DFT results

1. a (110) superlattice of perovskite CaTiO3 and CaZrO3, 1 and 1 cation planes in turn, stress-free: r2SCAN+rVV10 (remark: not checked against measurements) relative energy ΔE referenced to 0.5 perovskite CaTiO3 and 0.5 perovskite CaZrO3 91.3 meV per formula unit